Computed values

L12 Pt3Ag in Pm-3m, (311) surface, 5.9 Å film
functional: DFT-r2SCAN
work function: 5.05 eV